DFT results

Within LAK on r²SCAN geometries, an O atom (bonded to 1 In, 2 Ga and 1 Zn; 3.20 Å from the defect) at an O vacancy holding one H (charge -1; as H on metal; the missing O was bonded to 1 In, 1 Ga and 2 Zn; nearest metals Zn at 1.9 Å, Zn at 2.1 Å, In at 2.7 Å, Ga at 2.7 Å and Zn at 3.1 Å) in non-crystalline InGaZnO₄ (remark: such values missed their lab check; a learned potential made the glass; metals trap two of the electrons, and in HSE06 such forms are almost never as stable as charge +1) is found to have a ¹⁷O quadrupole coupling C_Q (eQV_zz/h) of -3.05 MHz.